single Mg adatom at a close-packed step on the Ag(100) surface
functional: transition-state theory on PBEsol with r2SCAN+rVV10's prefactor
remark: the same calculation in r2SCAN+rVV10 missed its lab check on barriers
rate constant k(25 °C) per path for descent of the step by hopping: 850 s⁻¹
rate constant k(100 °C) per path for descent of the step by hopping: 82000 s⁻¹
rate constant k(250 °C) per path for descent of the step by hopping: 1.5e+07 s⁻¹
rate constant k(400 °C) per path for descent of the step by hopping: 2.7e+08 s⁻¹

amorphous mixed oxide of indium, gallium and zinc in the atomic proportions 5:1:6, 16 O atoms (those within 4 Å of the defect) at an O vacancy holding one H (charge -1; as H on metal; the missing O was bonded to 2 In and 2 Zn; nearest metals Zn at 1.8 Å, In at 1.9 Å, In at 1.9 Å, Zn at 2.5 Å and Zn at 3.1 Å)
functional: r2SCAN
remark: not checked against measurements; a learned potential made the glass; the structure isn't a minimum in HSE06; metals trap two of the electrons, and in HSE06 such forms are almost never as stable as charge +1; without the cell's charged background, about 0.2 eV higher per unit of positive charge
mean initial-state O 1s core-level shift (CLS) in binding energy vs. the same atoms without the defect: 0.04 eV

diffusion of S toward the bulk at the Si/Ti-terminated Ti5Si3(0001) surface, 2.1 sulfur atoms nm⁻², surface to subsurface (depth ≤ 2.15 Å), most stable site in each region
functional: RPBE + harmonic transition-state theory on rescaled rev-vdW-DF2 geometries and vibrations
remark: not checked against measurements
log₁₀ rate constant (s⁻¹) at 200 °C: -19.5
log₁₀ rate constant (s⁻¹) at 300 °C: -13.9
log₁₀ rate constant (s⁻¹) at 400 °C: -10.0

3C-SiC (F-43m) with Mg on 1.56% of the Si sites (7.6×10²⁰ cm⁻³), periodic array of neutral dopants, at the undoped r2SCAN lattice, no spin-orbit coupling
functional: TASK on r2SCAN geometries
remark: not checked against measurements
M_tot per dopant: 2 μB
spin magnetic moment at the Mg site: 0.05 μB
magnetic moment on the neighbours of Mg: 0.72 μB